compound & system & method & remark & 0 K dissociation energy [eV] \\
\hline
gas-phase dissociation GeCl(NMe2)2⁺ → GeCl(NMe2) + NMe2⁺ & - & ωB97M-V//ωB97X-D3(BJ) & not checked against measurements; a ground state's spin is unsure; the ion is taken intact, though it has a lower isomer & 3.23 \\
the gas-phase dissociation BeMe⁺ → Be + CH3⁺ & - & ωB97M-V//ωB97X-D3(BJ) & not checked against measurements & 4.22 \\
gas-phase dissociation Si(OH)(OtBu)3⁺ → Si(OH)(OtBu)2⁺ + OtBu & - & ωB97M-V//ωB97X-D3(BJ) & not checked against measurements & 2.13 \\
H⁻ + Sn(NH2) dissociation channel of isolated SnH(NH2)⁻ & - & ωB97M-V//ωB97X-D3(BJ) & not checked against measurements & 2.43 \\
the gas-phase dissociation SiHCl⁺ → SiCl⁺ + H & - & ωB97M-V//ωB97X-D3(BJ) & not checked against measurements & 1.13 \\
gas-phase fragmentation [ZrF(NH2)]⁺ → [ZrF]⁺ + NH2 & - & ωB97M-V//ωB97X-D3(BJ) & not checked against measurements & 4.55 \\
the gas-phase dissociation CHF2CN⁺ → CF2CN⁺ + H & parent molecule: difluoroacetonitrile & ωB97M-V//ωB97X-D3(BJ) & not checked against measurements & 0.51 \\
gas-phase dissociation SiMe2Br2⁺ → SiMeBr2⁺ + CH3 & - & ωB97M-V//ωB97X-D3(BJ) & not checked against measurements & 1.30 \\
gas-phase dissociation Co(CO)(NO)(SMe2)⁻ → Co(CO)(SMe2) + NO⁻ & - & ωB97M-V//ωB97X-D3(BJ) & not checked against measurements; spin-contaminated & 2.14 \\
gas-phase dissociation InCl2(SMe)⁺ → InCl2 + SMe⁺ & - & ωB97M-V//ωB97X-D3(BJ) & not checked against measurements & 2.80 \\
gas-phase dissociation GaBr3(NHMe2)⁻ → GaBr2(NHMe2)⁻ + Br & - & ωB97M-V//ωB97X-D3(BJ) & not checked against measurements & 2.24 \\
the gas-phase dissociation Hf(NEtMe)2⁻ → Hf(NEtMe) + NEtMe⁻ & - & ωB97M-V//ωB97X-D3(BJ) & not checked against measurements; more diffuse functions might bind the anion more & 3.22 \\
F⁻ + BrF4 dissociation channel of isolated BrF5⁻ & - & ωB97M-V//ωB97X-D3(BJ) & not checked against measurements & 2.78 \\
the gas-phase dissociation Al(EtCp)Me⁻ (rearranged) → Al(EtCp) + CH3⁻ & - & ωB97M-V//ωB97X-D3(BJ) & not checked against measurements & 2.01 \\
gas-phase H2O elimination from In(OH2)⁺ leaving bare In⁺ & - & ωB97M-V//ωB97X-D3(BJ) & not checked against measurements & 0.86 \\
gas-phase dissociation SnMeF⁺ → SnMe⁺ + F & - & ωB97M-V//ωB97X-D3(BJ) & not checked against measurements & 3.13 \\
gas-phase dissociation AlH(vinyl)⁺ → AlH⁺ + C2H3 & - & ωB97M-V//ωB97X-D3(BJ) & not checked against measurements & 3.90 \\
the gas-phase dissociation InI⁺ → In⁺ + I & - & ωB97M-V//ωB97X-D3(BJ) & not checked against measurements; the ion may have a lower form & 0.12 \\
the gas-phase dissociation Hf(O)H⁺ (rearranged) → HfH + O⁺ & - & ωB97M-V//ωB97X-D3(BJ) & not checked against measurements & 14.09 \\
RhF(NH2)⁺ → NH2⁺ + RhF (gas phase) & - & ωB97M-V//ωB97X-D3(BJ) & not checked against measurements; a ground state's spin is unsure & 4.63 \\
InCl(OH)2⁺ → OH⁺ + InCl(OH) (gas phase) & - & ωB97M-V//ωB97X-D3(BJ) & not checked against measurements & 6.04 \\
gas-phase dissociation Cu(hfac)(vtms)⁻ → Cu(hfac)⁻ + SiMe3(vinyl) & hfac: hexafluoroacetylacetonato, vtms: vinyltrimethylsilane & ωB97M-V//ωB97X-D3(BJ) & not checked against measurements & 1.61 \\
the gas-phase dissociation ZrHF2⁺ → ZrHF⁺ + F & - & ωB97M-V//ωB97X-D3(BJ) & not checked against measurements & 6.18 \\
Rh(PF3)4 + H⁺ dissociation channel of isolated RhH(PF3)4⁺ & - & ωB97M-V//ωB97X-D3(BJ) & not checked against measurements & 8.41 \\
TiCl3 + Cl⁺ dissociation channel of isolated TiCl4⁺ & - & ωB97M-V//ωB97X-D3(BJ) & not checked against measurements & 5.28 \\
gas-phase dissociation Si(CH2SiMe3)Cl3⁺ → SiCl3⁺ + CH2SiMe3 & - & ωB97M-V//ωB97X-D3(BJ) & not checked against measurements & 2.44 \\
the gas-phase dissociation Ni(CO)3(OH2)⁺ → Ni(CO)3⁺ + H2O & - & ωB97M-V//ωB97X-D3(BJ) & not checked against measurements; far from the other functionals; the double hybrid and the other functionals disagree & 0.98 \\
bond cleavage in isolated Ru(OH)2⁻ giving Ru(OH)⁻ + OH & - & ωB97M-V//ωB97X-D3(BJ) & not checked against measurements; a ground state's spin is unsure & 4.60 \\
gas-phase dissociation SiMe(vinyl)⁺ → SiMe⁺ + C2H3 & - & ωB97M-V//ωB97X-D3(BJ) & not checked against measurements & 2.77 \\
gas-phase dissociation InEt2(hmds)⁻ → InEt2 + hmds⁻ & hmds: bis(trimethylsilyl)amido & ωB97M-V//ωB97X-D3(BJ) & not checked against measurements & 1.75 \\
the gas-phase dissociation TaCl3(OH)⁻ → TaCl3⁻ + OH & - & ωB97M-V//ωB97X-D3(BJ) & not checked against measurements; spin-contaminated; a ground state's spin is unsure & 5.20 \\
gas-phase dissociation InMe(NMe2)⁻ → In(NMe2)⁻ + CH3 & - & ωB97M-V//ωB97X-D3(BJ) & not checked against measurements & 2.32 \\